Computed values

Crystal, Symmetry, Case, Functional, Remark, Result
La4SeS3Cl4, Pm, -, hybrid DFT (HSE06), -, conduction-band effective mass 0.68 m_0
monoclinic Cs₂HgPo₂, C2/m, [001] axis strained uniaxially by +1%, DFT-PBEsol, without LO-TO splitting, maximum zone-center phonon frequency (no LO-TO splitting) 170 1/cm
TaRh, Cmcm, -, PBEsol+DMFT, -, largest paramagnetic-state d-shell local moment at long times 0.044 μ_B; maximum equal-time d-shell moment 1.252 μ_B; quasiparticle mass renormalization 1.033
tetragonal CaCuGa₆, P4/mmm, -, DFT-PBEsol, -, crystallographic density Dx 5.999 g cm⁻³; ⟨dNN⟩ 2.583 angstrom; a-axis lattice constant 4.310 angstrom; Cu-site bond length averaged over the 8 nearest neighbours 2.519 angstrom
LiScSeTe, R3m, -, DFT-PBEsol, -, orientationally averaged effective hole mass (harmonic average) 0.304 m_0; VRH shear modulus G 28.22 GPa; modulus of elasticity (Hill average) 69.81 GPa; C11 95.68 GPa; C12 24.68 GPa
ScGa2AlN4, I-4, -, DFT-PBEsol, -, conduction-band effective mass 0.39 m_0
orthorhombic Pb₄SSe₂Te, Cmmm, -, DFT-PBEsol, -, ΔHf -0.49 eV per atom
rhombohedral silver orthotellurate, R3̄, -, hybrid DFT (HSE06), -, computed bandgap energy 1.21 eV
HfTiSn2C4, P3m1, -, AM05, -, ΔHf 0.37 eV per atom
tetragonal CdCo₃O₄, P4̄m2, -, DFT (r2SCAN), not the ground state, total magnetic moment per atom 1.13 Bohr magnetons per atom
tetragonal GeN₄Y₂Zn, I4̄, -, DFT (LDA), -, B0 144 GPa
orthorhombic AsF₂S₂Sb, Pmn2₁, -, SevenNet-l3i5+D3(BJ) (machine-learned potential), doubtful: it relaxed to a cell whose proportions differ from the given one's by over 8%, minimum optical phonon frequency ω_min at the Γ point (imaginary modes negative) -47.09 1/cm
Ag4Zn2Si2Se3S5, P1, -, SCAN, doubtful: it includes the strain energy of another functional's geometry, ΔHf -0.52 eV per atom
orthorhombic CrGaS₃, Cmc2₁, -, r2SCAN+rVV10, -, V/N 19.3 A^3/atom
rhombohedral Cl₆NaRb₂Tl, R3̄, -, r2SCAN+rVV10, -, V/N 28.4 A^3/atom
D022 MoNi₃, -, -, PBEsol+SOC, -, "near-Fermi-level density of states (DOS, window half-width ≈ 0.2 eV) 0.758 states/eV per atom"